First-principles data

PBEsol+U+SOC predicts that cubic RuPrNaH6 in F-43m, No. 216 has a maximum spin magnetic moment on a single atom of 1.846 Bohr magnetons and a largest magnitude of the atomic orbital moment μL of 2.764 Bohr magnetons.
PET-OMat-S (machine-learned potential) gives tetragonal In2Cu2NiAuZr2 in P-4m2, No. 115 (remark: without LO-TO splitting) a highest phonon wavenumber at q = 0 (without LO–TO splitting) of 206 cm-1.
DFT (LDA) gives tetragonal GaIn5Te8 in I-4, No. 82 (at 1.5 GPa) a computed band gap of 0.00 eV.
DFT (r2SCAN) predicts that Ag2ZnSiS2Te2 in C2 has a ΔE vs. Fmm2 order of -6.892 meV per atom.
HSE06+D3(BJ) gives monoclinic TiHfS2Se2 in P2/m, No. 10 (on the lattice of HfZrS2Se2) a computed Eg^dir of 1.123 eV.
DFT (r2SCAN) predicts that cubic HfOS in P2_13, No. 198 (-1.5% uniaxial strain along [001]) has a low-frequency dielectric constant of 15.3.
HSE06+D3 predicts that C6H2B2Cl2O4 in P-1 (at 4 GPa) (remark: without LO-TO splitting) has a highest phonon wavenumber at q = 0 (without LO–TO splitting) of 3312 cm-1.
GLLB-SC predicts that monoclinic ZnHgCd2S4 in Pm, No. 6 (+3% biaxial strain in the (001) plane) has an average electron effective mass of 0.14 m_0.
DFT (r2SCAN) gives ScMn2B6 in Immm (spins alternating (010) planes) a N(E) within ~0.4 eV of EF of 0.233 states/eV per atom, a maximum spin magnetic moment on a single atom of 1.961 Bohr magnetons and an energy referenced to the solution from a ferromagnetic initial guess of -129.2 meV per Mn atom.
hybrid DFT (HSE06) gives monoclinic CuAgCo2 in Cm, No. 8 (remark: doubtful: it includes the strain energy of another functional's geometry) a ΔEf of 0.09 eV per atom.
DFT (r2SCAN) predicts that tetragonal MnCaO2 in P4/mmm, No. 123 (remark: not the ground state) has a R at 589 nm of 14.21 %, an optical constant n at 589 nm of 1.798, a 589 nm extinction coefficient of 0.745, an optical constant n at 193 nm of 1.721 and a 193 nm extinction coefficient of 0.864.
LAK predicts that ScNbRuIn in P4mm has a computed band gap of 0.00 eV.
WC predicts that trigonal AcLi2NaP2 in P-3m1, No. 164 has a computed Eg^dir of 1.143 eV.
DFT (r2SCAN) predicts that monoclinic Sn2CdMgPb2Se6 in C2, No. 5 (-1.5% biaxial strain in the (010) plane, other dimensions held) has an energy difference ΔE with respect to the unstrained lattice of 5.177 meV per atom and a ⟨σ∥⟩ (tension positive) of -2.068 GPa.
hybrid DFT (HSE06) predicts that WMoIr2Ru4 in Amm2 (on the lattice of WMoIr2Co4) has a computed band gap of 0.00 eV.
hybrid DFT (HSE06) predicts that CdGe2ZnO4 in Imm2 (on the lattice of CdSn2ZnO4) has a computed Eg^dir of 2.134 eV.
DFT (r2SCAN) gives hexagonal CuNi5 in P-6m2, No. 187 a magnetic moment of 0.57 μB per atom.
DFT (r2SCAN) gives tetragonal CuKH3 in I4/mmm, No. 139 a directionally averaged hole effective mass (harmonic mean) of 0.252 m_0, a single-crystal elastic constant C11 of 48.53 GPa, a single-crystal elastic constant C12 of -6.34 GPa, a single-crystal elastic constant C13 of 17.43 GPa and a single-crystal elastic constant C33 of 40.99 GPa.
M06 gives monoclinic AlInPAs in Cm, No. 8 a computed Eg^dir of 2.276 eV.
PET-OMat-S (machine-learned potential) predicts that MgLaNi2Bi2 in P-3m1 has a bulk elastic modulus of 72 GPa.
MACE-MPA-0 (machine-learned potential) gives hexagonal Ru3YB2 in P6/mmm, No. 191 a ΔEf of -0.47 eV per atom.
MACE-MPA-0 (machine-learned potential) predicts that Pb5Hg2Se2Te5 in R3m has a ΔEf of -0.33 eV per atom.
DFT-PBEsol gives orthorhombic Sc2O3 in Pbca, No. 61 (+3.6% biaxial strain in the (100) plane) a directionally averaged hole effective mass (harmonic mean) of 1.325 m_0 and a ⟨σ∥⟩ (tension positive) of 9.675 GPa.
hybrid DFT (HSE06) gives BeTl2TiTe4 in Fmm2 a computed band gap of 0.59 eV.